Simulation summary

| formula | space group | functional | remark | excess enthalpy over a mechanical mixture of P-3m1 Pt2AgSe3 and P-3m1 Pt2AgS3 [meV atom⁻¹] |
|---|---|---|---|---|
| Ag2Pt4Se5S | Cm, monoclinic | TPSS | doubtful: it includes the strain energy of another functional's geometry | 2.649 |
| Ag2Pt4Se3S3 | P3m1, trigonal | TPSS | doubtful: it includes the strain energy of another functional's geometry | 7.418 |